First-principles data

Compound; Functional; Remark; ΔH of reaction at 298 K [kJ/mol]
the gas-phase ligand exchange B(CH3)3 + AlCl3 → BCl(CH3)2 + Al(CH3)Cl2; PBE0-D3(BJ)//ωB97X-D3(BJ); not checked against measurements; 38.7
homogeneous gas reaction Al(CH3)2Cl + SiH3 → Al(CH3)2 + SiH3Cl (abstraction route); PBE0-D3(BJ)//ωB97X-D3(BJ); -; 56.0